Crystal; Space group; Method; Result
tetragonal Ba2Ca2Bi2S; I4/mmm; r2SCAN+rVV10 shifted to the HSE06 gap; "refractive index at long wavelengths 3.06; electronic permittivity 9.35; refractive index at 589 nm 3.93; birefringence at long wavelengths 0.184; birefringence at 589 nm 0.162; onset of direct absorption at 1 per μm 1.02 eV"
monoclinic CaBi2RhO6; P2_1/c; HSE06; "sizes of the largest moments within atomic spheres (Rh) 0.56 μB; sizes of the largest moments within atomic spheres (O) 0.10 μB"